crystal & symmetry & system & method & remark & result \\
\hline
Al2 Co1 Sr1 & No. 11 & - & PBEsol & - & density of states within about 0.4 eV of the Fermi level 0.730 states/eV per atom; shear modulus (Hill average) 39.83 GPa; Young's modulus (Hill average) 97.23 GPa; Poisson's ratio (Hill average) 0.220; longitudinal speed of sound in a polycrystal 5.183 km/s; transverse speed of sound in a polycrystal 3.104 km/s \\
Co2PtFe8 & C2/m & - & PBEsol & - & density of states within about 0.4 eV of the Fermi level 0.751 states/eV per atom; spin polarisation near the Fermi level -32.61 %; largest spin moment on one atom 2.665 μB \\
Cu2 Hf1 In2 Ni2 Ti1 & No. 115 & P-4m2 configuration, 100% heteroatomic pairs & PBEsol & - & density of states within about 0.4 eV of the Fermi level 0.498 states/eV per atom \\
Nb1 Pt3 S3 Se5 & No. 156 & - & r2SCAN & - & density of states within about 0.4 eV of the Fermi level 0.293 states/eV per atom \\
O1 Ti6 & No. 163 & ε_biax = +1% in the (0001) plane & PBEsol & - & density of states within about 0.4 eV of the Fermi level 0.859 states/eV per atom; energy relative to the unstrained cell 2.374 meV/atom; mean in-plane stress, positive in tension 2.651 GPa \\
Co1 N5 Zr4 & No. 87 & AFM, alternating (001) planes & r2SCAN+rVV10 & - & density of states within about 0.4 eV of the Fermi level 0.280 states/eV per atom; largest spin moment on one atom 2.078 μB \\
Al4 Cu2 Mo1 Nb1 & No. 115 & - & r2SCAN+SOC & - & density of states within about 0.4 eV of the Fermi level 0.594 states/eV per atom \\
As3 Hf8 P1 Pd4 & No. 8 & - & r2SCAN+rVV10 & - & density of states within about 0.4 eV of the Fermi level 0.529 states/eV per atom \\
W3VS6Se2 & P3m1 & - & PBEsol & - & density of states within about 0.4 eV of the Fermi level 0.145 states/eV per atom; spin polarisation near the Fermi level -22.07 %; largest spin moment on one atom 1.012 μB \\
Nb1 O8 Ru3 & No. 12 & pressure: 20 GPa & PBEsol & - & density of states within about 0.4 eV of the Fermi level 0.658 states/eV per atom \\
Hf2STe3 & C2/m & - & r2SCAN+D3(BJ) & - & density of states within about 0.4 eV of the Fermi level 0.176 states/eV per atom \\
IrO2 & Pa-3 & - & WC & - & density of states within about 0.4 eV of the Fermi level 0.622 states/eV per atom \\
Ba5 C6 Y1 & No. 12 & - & TM & - & density of states within about 0.4 eV of the Fermi level 1.162 states/eV per atom \\
Cu5 Mg2 O7 & No. 44 & - & r2SCAN & - & density of states within about 0.4 eV of the Fermi level 0.560 states/eV per atom; spin polarisation near the Fermi level -71.97 %; largest spin moment on one atom 0.626 μB \\
Bi1 Cu1 Ni8 Sn2 & No. 156 & - & r2SCAN+rVV10 & - & density of states within about 0.4 eV of the Fermi level 0.699 states/eV per atom \\
Na1 Te1 & No. 194 & pressure: 0.5 GPa & AM05 & doubtful: the cell's symmetry or starting geometry may have kept it from a lower structure & density of states within about 0.4 eV of the Fermi level 0.427 states/eV per atom \\
Ti2WMoCo8 & P3m1 & +5.4% shear strain between [0001] and [1-100] & PBEsol & - & density of states within about 0.4 eV of the Fermi level 1.429 states/eV per atom; spin polarisation near the Fermi level -10.81 %; largest spin moment on one atom 0.731 μB; energy relative to the unstrained cell 9.325 meV/atom; shear stress 4.568 GPa \\
Co1 In2 & No. 70 & - & r2SCAN & - & density of states within about 0.4 eV of the Fermi level 0.870 states/eV per atom \\
Al1 K2 O6 Ta1 & No. 123 & P4/mmm configuration, 33% heteroatomic pairs & TM & doubtful & density of states within about 0.4 eV of the Fermi level 0.610 states/eV per atom \\
Ta2MnPt9 & P4/mmm & on the lattice of Zr2MnPt9 & HISS & - & density of states within about 0.4 eV of the Fermi level 0.150 states/eV per atom; spin polarisation near the Fermi level 1.54 %; largest spin moment on one atom 4.620 μB \\
Co4 Ga2 Mn1 V1 & No. 166 & R-3m configuration, 50% heteroatomic pairs & PBEsol & - & density of states within about 0.4 eV of the Fermi level 0.693 states/eV per atom; spin polarisation near the Fermi level 33.43 %; largest spin moment on one atom 2.837 μB; energy relative to the R-3m order with 100% unlike pairs 50.44 meV/atom \\
TiVSn2S8 & P2/m & +2% biaxial strain in the (001) plane, other dimensions held & rev-vdW-DF2 & - & density of states within about 0.4 eV of the Fermi level 0.404 states/eV per atom; spin polarisation near the Fermi level 32.54 %; largest spin moment on one atom 0.674 μB; energy relative to the unstrained cell 4.299 meV/atom; mean in-plane stress, positive in tension 1.741 GPa \\
Mo2 S8 Ta1 V1 & No. 156 & - & HSE06 & - & density of states within about 0.4 eV of the Fermi level 0.143 states/eV per atom; spin polarisation near the Fermi level 7.89 %; largest spin moment on one atom 1.169 μB \\
Mo1 S8 Sr1 W5 & No. 1 & pressure: 10 GPa & PBEsol & - & density of states within about 0.4 eV of the Fermi level 0.422 states/eV per atom \\